{"compound": "Na2BaNpCl8", "space_group": "P2/m", "method": "r2SCAN+rVV10", "average volume per atom [Å^3/atom]": 30}